Crystal  System  Functional  Remark  Mean linear strain ε_lin if the fixed-cell constraint were released [%]  Δa/a per unit doping concentration [Å³]  Computed strain-only band gap change ΔEg on doping [eV]
3C polytype of SiC (F-43m) with oxygen substituting for 6.25% of the silicon at a dopant density of 3.0×10²¹ cm⁻³  periodic array of neutral dopants, at the undoped r2SCAN lattice, site symmetry mm2  r2SCAN meta-GGA  not checked against measurements  0.120  0.40  0.002